Computed values

| Compound | Symmetry | System | Method | Remark | Result |
|---|---|---|---|---|---|
| V2N | P-31m, trigonal | palladium hopping between interstitial positions | r2SCAN | - | Bader charge of Pd (at the transition state) -0.71 e; magnetic moment of Pd (at the transition state) 0 μB; relaxation volume (at the transition state) 15.8 Å³; shortest Pd-V distance (at the transition state) 2.18 Å; shortest Pd-N distance (at the transition state) 2.53 Å |
| Pd(111) (clean surface) | - | surface Pd atom (bonded to 9 Pd, and to Ti of the adsorbate; 0.1 Å above the adsorbate-free surface's top heavy atom) beside the adsorbed product of the step Ti(NMe2)4 → Ti(NMe2)3* + NMe2*, adsorbed at an areal density of 0.95/nm² | r2SCAN on r2SCAN+rVV10 geometries | the product may have lower forms | Bader charge of Pd (ground state) -0.26 e; Bader charge of Pd (with the core hole, counting its charge) -0.04 e |